Task: estimate the DFT (r2SCAN) result for Tl3GaP4 [Pm, No. 6].
Answer: average distance from the Tl site to its 4 nearest neighbors 2.601 Å

Q: What does DFT (r2SCAN) give for Tl4SiGe3P4 [Cm, No. 8]?
A: The average distance from the Tl site to its 4 nearest neighbors is 2.602 Å.